formula, symmetry, system, functional, remark, result, expt.
cubic Ti2VPt, Fm-3m, -, PBEsol, -, N(E) within ~0.2 eV of E_F 0.859 states/eV per atom; mean Fermi speed 2.668 10⁵ m/s; spin polarization near E_F -58.72 %; G_H 70.36 GPa; Hill Young's modulus E_H 187.2 GPa; C11 291.8 GPa, -
YInN2, R-3m, -, PBE, -, effective mass of electrons 0.18 m_0, -
Ti2Ta2Si3Ge, Pmm2, -, MACE-MPA-0 (machine-learned potential), -, formation energy per atom -0.37 eV/atom, -
monoclinic SrC2N2Se2, C2/c, -3.6% uniaxial strain along [001], PET-MAD-S 1.6 (machine-learned potential), -, cell volume per atom 20.3 Å³ per atom, -
monoclinic Ag2CuSn, P21/m, +1.2% biaxial strain in the (001) plane, LDA, "doubtful: the k-mesh, or the interpolation on it, may be too coarse", N(E) within ~0.2 eV of E_F 0.265 states/eV per atom, -
LaLuY2O6, P3m1, -0.75% biaxial strain in the (0001) plane, PBE, -, strain energy 1.305 meV/atom; mean in-plane normal stress in the tension-positive convention -1.971 GPa, -
monoclinic CdSnO3, C2/m, -1% biaxial strain in the (010) plane, MACE-MPA-0 (machine-learned potential), -, cell volume per atom 14.3 Å³ per atom, -
trigonal BePbSSe, P3m1, -, TPSS, -, reciprocal of the direction-averaged inverse hole effective mass 0.434 m_0, -
hexagonal MgMn6Sn6, P6/mmm, spins ferromagnetic, PBE, -, magnetization M 1.09 Bohr magnetons per atom, -
orthorhombic HoCo2Ga2, Fddd, -, PBE, -, formation energy per atom -0.37 eV/atom, -
tetragonal HfNi2Si2, I4/mmm, -, PBE, -, lattice parameter a 3.753 angstrom; c 9.688 angstrom; density ρ 8.570 g cm⁻³; mean nearest-neighbor separation 2.391 angstrom; shortest Ni–neighbor distance in the first coordination shell 2.266 angstrom; maximum distance from Ni to its first-shell neighbors 2.266 angstrom, -
BN, F-43m, -, revPBE, -, reciprocal of the direction-averaged inverse hole effective mass 0.525 m_0, -
Ba2PbBi2, Cmc21, -, PET-OMat-S (machine-learned potential), -, G_H 7.81 GPa; Hill Young's modulus E_H 20.63 GPa; Poisson's ratio (Hill) 0.321; polycrystalline longitudinal elastic wave velocity v_l 2.064 km/s; polycrystalline shear wave velocity 1.059 km/s; θ_D from the mean sound velocity 100.9 K, -
cubic CuIn4GaS8, F-43m, -, PBE, -, N(E) within ~0.4 eV of E_F 0.083 states/eV per atom, -
orthorhombic ordered PbS0.5Te0.5, Pmmn, -, PBEsol, doubtful: the gap is so narrow that the bands may be inverted, effective mass of electrons 0.13 m_0, -
orthorhombic Pb2TiRuO6, Pmm2, -1.6% biaxial strain in the (001) plane, PBE, -, highest spin magnetic moment among all atomic sites 0.276 μB; strain energy 4.365 meV/atom; mean in-plane normal stress in the tension-positive convention -3.352 GPa, -
cubic SrTiO3, -, "-4.5% biaxial strain in the (111) plane, other dimensions held", RPBE, -, reciprocal of the direction-averaged inverse hole effective mass 1.117 m_0, -
B1 NaBr, -, +2% uniaxial strain along [001], PBE, -, computed minimum direct band gap 4.035 eV, "unstrained NaBr (rock-salt, Fm-3m): band gap 7.5 eV (approximate)"
rhombohedral ZrSi3CGe3, R3m, -, PET-OMat-S (machine-learned potential), -, frequency of the lowest Γ-point optical mode (negative values denote imaginary frequencies) -58.08 1/cm, -
monoclinic GaAlS3, Cm, -, PBE+D3(BJ), doubtful: it includes the strain energy of another functional's geometry, formation energy per atom -0.95 eV/atom, -
monoclinic NbVMoO8, Cm, +2% uniaxial strain along [001], PET-OMat-S (machine-learned potential), -, cell volume per atom 14.3 Å³ per atom, -
rhombohedral Nb2CN, R-3m, +1.5% biaxial strain in the (10-10) plane, PBEsol, -, cell volume per atom 11.0 Å³ per atom, -
tetragonal NaMn2InSe4, I-42m, -, SevenNet-l3i5 (machine-learned potential), without LO-TO splitting, top zone-centre optical mode 191 1/cm, -
trigonal Cu2ZnSiO4, P-3m1, -, SevenNet-l3i5 (machine-learned potential), without LO-TO splitting, top zone-centre optical mode 743 1/cm, -
cubic AlN, F-43m, +1% uniaxial strain along [001], PBEsol, -, mean high-frequency relative permittivity 4.646; directionally averaged long-wavelength refractive index 2.155; refractive index difference n_e − n_o -0.002, "unstrained AlN (P63mc): refractive index 2.11 (at 1550 nm, 300 K); unstrained AlN (zinc blende, F-43m): electronic permittivity 4.2"
rhombohedral Ta4MoC5, R-3m, -0.75% biaxial strain in the (10-10) plane, BLYP, -, N(E) within ~0.2 eV of E_F 0.364 states/eV per atom, -
Ru2Si, Pnma, -, PBEsol, -, N(E) within ~0.4 eV of E_F 0.774 states/eV per atom, -
Li6CSe, P-6m2, -, MACE-MPA-0 (machine-learned potential), -, frequency of the lowest Γ-point optical mode (negative values denote imaginary frequencies) 114.0 1/cm, -
rhombohedral Mg2ZrGeO6, R3, -, rigid-ion Morse (force field), -, cell volume per atom 10.9 Å³ per atom, -
rhombohedral ZrSn3S8, R-3m, "+1.6% uniaxial strain along [0001], other dimensions held", PET-OMat-S (machine-learned potential), without LO-TO splitting, top zone-centre optical mode 310 1/cm, -
orthorhombic InB3N4, Imm2, -, r²SCAN+rVV10, -, density ρ 3.807 g cm⁻³; mean nearest-neighbor separation 1.521 angstrom; lattice parameter a 2.680 angstrom; b lattice parameter 12.94 angstrom; c 5.115 angstrom; average of the 3 shortest interatomic distances from the In site 1.881 angstrom, -
tetragonal ordered Hf0.5Zr0.5O2, P-4m2, -, PBEsol, -, mean high-frequency relative permittivity 5.268; directionally averaged long-wavelength refractive index 2.295; refractive index difference n_e − n_o -0.134, -